Calculated properties

r2SCAN+rVV10 predicts that Na5In2Te6 (Cmc21, No. 36) has a magnetic moment of 0.00 μB per atom.
r2SCAN predicts that Cu3V4S8 (Cm) (remark: the magnetic order is undecided) has a magnetic moment of 0.00 μB per atom.
r2SCAN gives K2NiAs2 (Cmcm, No. 63) a magnetic moment of 0.00 μB per atom.
r2SCAN predicts that ZrAg (Cmcm, No. 63) has a magnetic moment of 0.16 μB per atom.
r2SCAN gives K3Mn10Ge2As5 (P4mm, No. 99) a magnetic moment of 0.00 μB per atom.
PBE gives MgIn3 (Pm-3m, No. 221) a magnetic moment of 0.00 μB per atom.
PBE gives ErIrSi3 (I4mm, No. 107) (remark: 4f moments left out) a magnetic moment of 0.00 μB per atom.
r2SCAN gives Pd2AgAs (P4/mmm, No. 123) a magnetic moment of 0.00 μB per atom.